Task: estimate the RPBE//rev-vdW-DF2 result for Si2H6 adsorbed on Si-terminated NiSi2(111) precovered with 3.3 acac per nm² (1.54 nm² cell, acac: acetylacetonate) (remark: the same calculation in rev-vdW-DF2 missed its lab check on clean surfaces).
Answer: adsorption energy (negative values indicate binding) -0.03 eV

Q: What does LC-ωPBE-D3(BJ)/SMD//B3LYP-D4 give for aqueous Si-N bond scission in Si(NHSiH3)3-NH2 (a cluster representing silicon nitride) by H3PO4 in the presence of H3O⁺ (with 3 extra water molecules treated explicitly, 1 mol L⁻¹ preassembled etchant, via an associative pathway) (remark: this method missed its lab check; ωB97M-V's Si-N barriers are far below those from measured etch rates)?
A: The effective activation Gibbs energy at 25 °C (maximum rise above the lowest preceding minimum, reactants included) is 19.3 kJ mol⁻¹ and the log10 of the reaction rate per bond in 1/s from the Eyring equation at 25 °C with the preassociated etchant complex at 1 M is 9.4.

Q: What does rev-vdW-DF2 give for a 6-atom Cu cluster on bare InP(110) (unreacted with the surface) (remark: the same calculation in r2SCAN+rVV10 missed its lab check; may include a change of the surface itself; an atom lies within the surface; rests on an intact structure that is metastable against reacting with the surface; the flat form isn't level)?
A: The energy of the heaped or upright form less the flat-lying form is -0.14 eV.

Task: estimate the PBEsol ΔSCF on r2SCAN geometries result for V_In–Sn_In in GaInO4Zn (P2/m) (Ga and Zn ordered in rows, charge -2, on the In site with 6 O at 2.15 to 2.21 Å and the In site with 6 O at 2.17 to 2.23 Å, atom: O with 1 Zn at 1.88 Å and 2 In at 2.06 Å, 2.4 Å from the defect) (remark: such values missed their lab check).
Answer: ΔE_B(O 1s) relative to the same site in the perfect lattice -1.49 eV and O 1s binding energy minus its site-averaged value in the defect-free lattice -1.73 eV

Task: estimate the r²SCAN result for Cl on O's site in amorphous In-Ga-Zn oxide (In:Ga:Zn = 10:1:1) (charge +1, as a chloride ion, with Cl bonded to In at 2.52 Å, In at 2.59 Å, In at 2.61 Å, In at 2.96 Å) (remark: a learned potential made the glass).
Answer: highest harmonic vibrational frequency of the defect atoms (host fixed) 302 cm⁻¹ and Bader charge q_Bader of that Cl -0.65 e

Q: What does ωB97M-V/SMD//B3LYP-D4 give for SiH(OH)-Si bond cleavage on model Si(100) (edge of a Si10 cage, H caps, etchant: F⁻, solvent: water) (associative pathway, 3 additional explicit waters, etchant concentration 1 mol/L) (remark: this method missed its lab check)?
A: The gas-phase electronic component of the free-energy barrier at 25 °C is -109.4 kJ mol⁻¹, the solvation contribution to the Gibbs free energy of activation (implicit solvent, 25 °C) is 80.5 kJ mol⁻¹, the zero-point correction to the Gibbs free energy barrier at 25 °C is 11.8 kJ mol⁻¹, the finite-temperature enthalpy correction to the Gibbs free energy barrier (without ZPVE) at 25 °C is -3.2 kJ mol⁻¹ and the −TΔ‡S (25 °C) is 64.9 kJ mol⁻¹.

Q: What does harmonic transition-state theory on rev-vdW-DF2 give for RhCl(CO)* → RhCl* + CO* on Rh(111) (remark: this method missed its lab check on barriers; an earlier saddle may be higher)?
A: The log10 k_fwd (s⁻¹) at 200 °C is 7.5, the log10 k_fwd (s⁻¹) at 300 °C is 8.4, the log10 k_fwd (s⁻¹) at 400 °C is 9.0 and the log10 of the site-normalized backward rate constant in s⁻¹ at unit coverages, 300 °C is 12.2.

Task: estimate the HSE06+rVV10 on r2SCAN+rVV10 geometries result for single Ga atom on freestanding 1T-PtS2 monolayer with one S vacancy in the top S layer (remark: the same calculation in r2SCAN+rVV10 missed its lab check; may not be converged; a lower state that displaces an atom of the sheet isn't counted).
Answer: −ΔE_ads at the most stable site, relative to the free atom 3.37 eV and energy at the most stable site relative to an adatom on the pristine sheet -1.64 eV

Task: estimate the RPBE//rev-vdW-DF2 result for the reaction TiF4(g) + 4 SiH4(g) → TiSi2(s) + 2 SiF2(g) + 8 H2(g) (remark: this method missed its lab check, putting depositions too far uphill).
Answer: ZPE-uncorrected reaction energy (electronic energies only) 2.35 eV, free energy of reaction, ΔG_r, at 200 °C and a partial pressure of 1 bar for each gas -0.70 eV, free energy of reaction, ΔG_r, at 300 °C and a partial pressure of 1 bar for each gas -1.27 eV and free energy of reaction, ΔG_r, at 400 °C and a partial pressure of 1 bar for each gas -1.85 eV

Task: estimate the ωB97M-V//ωB97X-D3(BJ) result for the gas-phase conversion of SiHCl3 to SiCl3OCH(CH3)2 via protonolysis by CH3CH(CH3)OH with release of H2 (remark: this method missed its lab check on activation energies).
Answer: activation enthalpy at 298 K relative to the separated reactants on the singlet surface 106.6 kJ mol⁻¹

Task: estimate the r2SCAN ΔSCF result for an O atom (bonded to 1 Si at 1.60 Å and 1 Mo at 1.95 Å with an angle of 151°; 2.0 Å into the amorphous SiO2 from the electrode's outer plane) in a stack of amorphous SiO2 capacitor with Mo(110) electrodes and 1.8 excess O atoms per nm² (remark: atoms' shifts narrowly missed their lab check; one small model of the interface; the stack has a lower, rebuilt form; the shift's zero is unsure by a few tenths of an eV).
Answer: oxygen 1s binding energy minus its average over the amorphous SiO2 region 3 to 5.5 Å away from the metal -1.95 eV

Q: What does r2SCAN+rVV10 give for Sn(NMe2)4 adsorbed on Ru(0001), with a full layer of H in fcc hollows (coverage 0.99 per nm², reacted: split into SnC6H18N3 (on Ru) and C2H7N (with H from the surface, unbound), 1 Sn-N bond opened) (remark: not checked against measurements; other products may be lower)?
A: The E_ads for reactive adsorption from the gas phase (negative if exothermic) is -2.25 eV.

Task: estimate the rev-vdW-DF2 result for *NH2 + *O → *NH + *OH on the mixed Co/Si-terminated CoSi2(110) surface.
Answer: N-H bond length in the transition state (breaking bond) 1.48 angstrom, H–O distance in the transition state, forming bond 1.15 angstrom, transition-state imaginary-mode wavenumber with immobile slab atoms, sign dropped 693 cm⁻¹, net atomic Bader charges summed over the adsorbate in the transition state -2.32 e and ΔE_ZPE‡ for the forward reaction -0.14 eV

Task: estimate the r2SCAN+rVV10 result for B2H6 on the bare molybdenum (110) surface (coverage 0.89 per nm², reacted: split into B2H5 (on Mo) and H (on Mo), 2 B-H bonds opened).
Answer: nonlocal correlation contribution to the adsorption energy (dispersion) -0.36 eV

Q: What does transition-state theory on HSE06-D3(BJ)//r2SCAN+rVV10 give for the reaction O-H* + MoO2Cl2 → O-MoO2Cl* + HCl at a full inhibitor layer of butylphosphonic acid (bound by BuPO3H2 + OH* → PC4H10O3* + H2O; 3.3 per nm²) on a-HfO2 (6.7 OH/nm²) (in-plane cell area 1.19 nm², pressure of the gas 10 Pa) (remark: not checked against measurements; one patch of a glass that a learned potential made; with estimated vibrations)?
A: The log10 of the net rate per site in s⁻¹ at 250 °C, ignoring competing reactions is -1.6, the log10 of the net rate per site in s⁻¹ at 400 °C, ignoring competing reactions is -1.4 and the log10 of the net rate per site in s⁻¹ at 550 °C, ignoring competing reactions is -1.3.

Task: estimate the ωB97M-V/C-PCM//B3LYP-D4 result for the aqueous reaction H2O + H6O10Si6 (SMILES O[Si]12O[SiH]3O[SiH]4O[SiH](O3)O[SiH](O[SiH](O4)O1)O2) → H8O11Si6 (SMILES O[SiH]1O[SiH]2O[SiH](O1)O[SiH]1O[SiH](O2)O[Si](O)(O)O1) (solutes in molecular (undissociated) form, 1 M in pure water, implicit solvation only) (remark: checked against only a few measurements).
Answer: free-energy change ΔG from reactants to products at 25 °C 13.8 kJ mol⁻¹